{"compound": "Fe2PtPdNi2", "space_group": "No. 123", "system": "(110) surface plane, slab thickness = 11.1 Å", "method": "DFT-r2SCAN", "average nearest-neighbor distance [Å]": 2.477, "geometric slab thickness excluding atomic radii [Å]": 9.640, "shortest interatomic contact [Å]": 2.372}
{"compound": "TaPtCuZn", "space_group": "No. 216", "system": "(110) surface plane, slab thickness = 8.7 Å", "method": "DFT-r2SCAN", "average nearest-neighbor distance [Å]": 2.578, "geometric slab thickness excluding atomic radii [Å]": 7.434, "shortest interatomic contact [Å]": 2.506}
{"compound": "NiAu2Zn2", "space_group": "No. 12", "system": "(001) surface plane, slab thickness = 15.9 Å", "method": "DFT-r2SCAN", "average nearest-neighbor distance [Å]": 2.538, "geometric slab thickness excluding atomic radii [Å]": 13.98, "shortest interatomic contact [Å]": 2.457}
{"compound": "NaFeO6I", "space_group": "P312", "system": "(11-20) surface, 7.5 Å film", "method": "DFT-r2SCAN", "average nearest-neighbor distance [Å]": 1.860, "geometric slab thickness excluding atomic radii [Å]": 7.920, "shortest interatomic contact [Å]": 1.612}
{"compound": "Sb2SSeI2", "space_group": "No. 6", "system": "2D sheet, 2 monolayers", "method": "rVV10", "average nearest-neighbor distance [Å]": 2.850, "z_max − z_min of the atomic positions [Å]": 11.01, "average interlayer distance d [Å]": 6.894}
{"compound": "BeGeN2", "space_group": "No. 33", "system": "(100) surface plane, slab thickness = 12.9 Å", "method": "DFT-HSE06", "average nearest-neighbor distance [Å]": 1.728, "geometric slab thickness excluding atomic radii [Å]": 11.07, "shortest interatomic contact [Å]": 1.562}
{"compound": "Bi2InS4Cl", "space_group": "No. 12", "system": "(010) surface plane, slab thickness = 9.7 Å", "method": "DFT-r2SCAN", "average nearest-neighbor distance [Å]": 2.603, "geometric slab thickness excluding atomic radii [Å]": 8.706, "shortest interatomic contact [Å]": 2.387}
{"compound": "ZrTiCu", "system": "film with its surfaces parallel to the (110) planes, thickness ≈ 9 Å, Ag substituted for the outermost Cu", "method": "DFT-PBEsol", "average nearest-neighbor distance [Å]": 2.693, "z_max − z_min of the atomic positions [Å]": 6.754, "first-neighbor distance from a substitutional site to the film's host atoms [Å]": 2.666}
{"compound": "NiCu2", "space_group": "No. 164", "system": "(10-10) surface plane, slab thickness = 10.8 Å", "method": "DFT-r2SCAN", "average nearest-neighbor distance [Å]": 2.443, "geometric slab thickness excluding atomic radii [Å]": 9.902, "shortest interatomic contact [Å]": 2.411}
{"compound": "NbV5", "space_group": "No. 164", "system": "(10-10) surface plane, slab thickness = 3.7 Å", "method": "DFT-r2SCAN", "average nearest-neighbor distance [Å]": 2.337, "geometric slab thickness excluding atomic radii [Å]": 2.207, "shortest interatomic contact [Å]": 2.216}
{"compound": "TiNbNi", "space_group": "No. 46", "system": "(010) surface plane, slab thickness = 12.1 Å", "method": "DFT-r2SCAN", "average nearest-neighbor distance [Å]": 2.507, "geometric slab thickness excluding atomic radii [Å]": 10.57, "shortest interatomic contact [Å]": 2.406}
{"compound": "Ag2ZnSiO4", "space_group": "No. 82", "system": "(100) surface plane, slab thickness = 7.4 Å", "method": "DFT-r2SCAN", "average nearest-neighbor distance [Å]": 1.825, "geometric slab thickness excluding atomic radii [Å]": 6.707, "shortest interatomic contact [Å]": 1.613}